DFT results

| Compound | Space group | Case | measured | Theory | Work function [eV] |
|---|---|---|---|---|---|
| LiNi2Sn | Fm-3m | (331) surface, no spin | - | r2SCAN | 3.81 |
| NbTe$_7$Zr$_2$ | I4/mmm, #139 | (112) face | - | r²SCAN+rVV10 | 5.18 |
| GaPd$_2$ | Pnma, #62 | (112) face | - | r2SCAN | 4.62 |
| O$_4$PtSn | I4$_1$md, #109 | (100) face | - | r2SCAN | 6.87 |
| RuTa$_3$ | Fm-3m, #225 | (331) face | - | r2SCAN | 4.36 |
| FeB-type BHf | - | (102) face | - | r2SCAN | 4.06 |
| BeSiZr | P6$_3$/mmc, #194 | (10-12) face | - | r2SCAN | 4.40 |
| AlB$_6$MgY | Pmma, #51 | (010) face | - | r2SCAN | 2.80 |
| La2RuN3 | C2/c | (011) surface | - | r²SCAN+rVV10 | 2.51 |
| As$_4$Y$_2$Zn | P-4m2, #115 | (113) face | - | PBEsol | 4.31 |
| UW4C4 | I4/m | (130) surface | - | r2SCAN | 4.02 |
| Cu$_3$Ge | I4/mmm, #139 | (112) face | Cu3Ge (ε1, orthorhombic, Pmmn): work function 4.47 eV (film, epitaxial on c-plane sapphire, average, calibrated against HOPG, KPFM) | r2SCAN | 4.79 |
| CuYZn$_4$ | P-6m2, #187 | (11-22) face | - | PBEsol | 4.09 |
| AgIn | Pm-3m, #221 | (211) face | - | r²SCAN+rVV10 | 4.31 |
| Pt$_3$Si$_2$ | P2$_1$/m, #11 | (10-1) face | - | r2SCAN | 5.03 |
| A15 SiW$_3$ | - | (221) face | - | r2SCAN | 4.31 |
| Co$_2$Fe$_6$Mn | C2/m, #12 | (53-1) face | - | r2SCAN | 4.10 |
| Ba2PbTaO6 | R-3 | (0001) surface | - | LDA | 3.55 |
| KLiMgSbP | P4/nmm | (101) surface | - | r²SCAN+rVV10 | 2.48 |
| O3-NaO$_2$Ti | - | (10-17) face | - | r2SCAN | 2.37 |
| Sc5O6 | C2/m | (001) surface | - | r2SCAN | 3.25 |
| PaSi3 | Pm-3m | (110) surface | - | PBEsol | 4.12 |
| tetragonal CrB | I41/amd | (112) surface, no spin | CrB (Cmcm): work function 3.02 eV (extrapolated to 0 K from linear high-temperature dependence) | PBEsol | 5.13 |
| Co$_2$CuHf$_2$LiSn$_2$ | R3m, #160 | (11-20) face, spin-restricted | - | r2SCAN | 3.70 |
| Os$_2$RuZr$_6$ | I4/mmm, #139 | (110) face | - | r2SCAN | 3.86 |
| BiBrNd | P4/nmm, #129 | (101) face | - | r²SCAN+rVV10 | 3.67 |
| delta-AuSn | P63/mmc | (20-21) surface | - | r2SCAN | 4.38 |
| cubic Laves phase Cr$_2$Zr | - | (111) face, spin-restricted | - | PBEsol | 3.04 |
| PbTeZr$_6$ | Pm-3, #200 | (221) face | - | r²SCAN+rVV10 | 3.58 |
| BBeTa | C2/m, #12 | (31-2) face | - | r2SCAN | 4.67 |
| Cr$_2$MnO$_6$ | P4$_2$/mnm, #136 | (001) face | - | r2SCAN | 7.17 |
| Sr2AuTe | Cmcm | (010) surface | - | r²SCAN+rVV10 | 3.41 |